Calculated properties

[harmonic transition-state theory on r2SCAN+rVV10//rev-vdW-DF2] C₂H₆* → C₂H₅* + H* on Ru(101̄5) (remark: the same calculation in rev-vdW-DF2 missed its lab check on barriers): base-10 logarithm of the forward reaction rate constant in s⁻¹ at 200 °C = 9.5, base-10 logarithm of the forward reaction rate constant in s⁻¹ at 300 °C = 10.0, base-10 logarithm of the forward reaction rate constant in s⁻¹ at 400 °C = 10.3, log10 of the backward rate constant in site⁻¹ s⁻¹ at 300 °C and unit coverages = 5.5, base-10 logarithm of the reactive sticking coefficient at 300 °C = 0.0
[harmonic transition-state theory on rev-vdW-DF2] surface reaction MoCl₅_ad → MoCl₄_ad + Cl_ad on Si-terminated MoSi₂(112) (tetragonal phase) in the presence of 19.4 coadsorbed Mo per nm², lateral cell area: 1.24 nm² (remark: this method missed its lab check on clean surfaces' barriers; the surface itself rearranges; the layer rearranges into a lower form than its reference; an adsorbed state may be short-lived; it may split as it lands; the saddle has no imaginary mode on a rigid slab; may be too fast, as any rise to the separated fragments isn't counted; further bonds break past the saddle): base-10 logarithm of the forward reaction rate constant in s⁻¹ at 200 °C = 10.8, base-10 logarithm of the forward reaction rate constant in s⁻¹ at 300 °C = 11.2, base-10 logarithm of the forward reaction rate constant in s⁻¹ at 400 °C = 11.4
[harmonic transition-state theory on RPBE//rev-vdW-DF2] the reaction cyclo[C(CHCH)CCCHCHCH]* + O* → cyclo[C(CHC)CCCHCHCH]* + OH* on Mo(321): log10(k_f/s⁻¹) at 200 °C, per site at unit coverages = 2.3, log10(k_f/s⁻¹) at 300 °C, per site at unit coverages = 4.2, log10(k_f/s⁻¹) at 400 °C, per site at unit coverages = 5.5, log10 of the backward rate constant in site⁻¹ s⁻¹ at 300 °C and unit coverages = 5.0
[harmonic transition-state theory on optB88-vdW//rev-vdW-DF2] decomposition of SiF₃I* into SiF₃* and I* over Ni/Si-terminated NiSi(010) (lattice constants ordered b < a < c) (remark: the same calculation in rev-vdW-DF2 missed its lab check on barriers): base-10 logarithm of the forward reaction rate constant in s⁻¹ at 200 °C = 9.3, base-10 logarithm of the forward reaction rate constant in s⁻¹ at 300 °C = 9.8, base-10 logarithm of the forward reaction rate constant in s⁻¹ at 400 °C = 10.2, log10 of the backward rate constant in site⁻¹ s⁻¹ at 300 °C and unit coverages = -1.0, base-10 logarithm of the reactive sticking coefficient at 300 °C = -2.5